an O vacancy with added NH near the interface of amorphous HfO₂ on amorphous InGa₃Zn₂O₈ (0.7 Å into the amorphous InGa3Zn2O8 from interface 1) was studied in r2SCAN (remark: one site in one model; a nearby site is lower; a lower state of another sort isn't counted; a lower structure may be missing; the passivant doesn't stay bonded at the defect; includes a wider rearrangement of the stack; not checked against measurements), where its passivation reaction energy (negative if exothermic) exchanging atoms with N₂ molecules and H₂ molecules, Fermi level at mid-gap of amorphous InGa₃Zn₂O₈ equals 0.21 eV and its ΔE for passivation by NH₃ with H₂ released, negative if exothermic, E_F at mid-gap of a-InGa₃Zn₂O₈ equals 1.20 eV. Within HSE06, an O vacancy with added NH near the interface of amorphous Al₂O₃ on amorphous InGaZn₄O₇ (0.1 Å into the amorphous Al2O3 from interface 1) (remark: one site in one model; a nearby site is lower; a lower state of another sort isn't counted; a lower structure may be missing; includes a wider rearrangement of the stack; not checked against measurements) is found to have a passivation reaction energy (negative if exothermic) exchanging atoms with N₂ molecules and H₂ molecules, Fermi level at mid-gap of amorphous InGaZn₄O₇ of 0.66 eV and a ΔE for passivation by NH₃ with H₂ released, negative if exothermic, E_F at mid-gap of a-InGaZn₄O₇ of 1.77 eV.